First-principles data

LDA predicts that tetragonal Mg₂PdAl (P4/mmm) (under uniaxial strain of -1.2% in the [100] direction) has a density of states within about 0.2 eV of the Fermi energy of 0.349 states/eV per atom, a Fermi-surface average of vF of 9.056 10⁵ m/s, an elastic strain energy of 0.441 meV per atom and a uniaxial stress (+ tensile, − compressive) of -0.484 GPa.
r2SCAN predicts that Tl4F3Br (Pmmm) has a calculated min. direct gap of 1.786 eV.
PET-OMat-S (machine-learned potential) gives PbSb2O6-type NiSb₂O₆ (1.5 GPa) a volume of 11.8 Å^3/atom.
SevenNet-0 (machine-learned potential) predicts that hexagonal PtNi₇ (P6̄m2) has a formation energy per atom of -0.02 eV atom⁻¹.
HSEsol predicts that Sc2InS (R-3m) has a Debye temperature ΘD from the average sound velocity of 396.4 K.
PBEsol predicts that cubic Sr₂ZrHfO₆ (Fm3̄m) (constrained to the Sr₂ZrTiO₆ lattice) has a calculated band gap Eg of 3.64 eV.
PET-MAD-S 1.6 (machine-learned potential) predicts that tetragonal SrAg₆As₂ (P4/mmm) has a lowest Γ-point phonon frequency excluding acoustic modes (imaginary reported as negative) of 59.59 cm^-1.
LDA gives cubic HfMnIrGe (F4̄3m) (constrained to the TiMnIrGe lattice) a K0 of 363 GPa.
PBEsol gives monoclinic Zr₄HfMoN₆ (C2/m) a lowest Γ-point phonon frequency excluding acoustic modes (imaginary reported as negative) of 90.18 cm^-1.
r2SCAN predicts that trigonal Al₇InN₈ (P3̄m1) has a volume of 9.0 Å^3/atom.
PBEsol gives orthorhombic Sr₂Cu₃O₅ (Cmmm) a formation energy per atom of -1.57 eV atom⁻¹.
PBEsol gives trigonal MgIn₂S₃ (P3̄m1) (constrained to the MgY₂S₃ lattice) an elastic stiffness coefficient c33 of 122.3 GPa, an elastic stiffness coefficient c44 of 40.21 GPa, a Poisson's ratio from the Hill-averaged bulk and shear moduli of 0.333, a vL (polycrystal) of 5.032 km/s, a polycrystalline transverse sound velocity of 2.521 km/s and a Debye temperature ΘD from the average sound velocity of 312.6 K.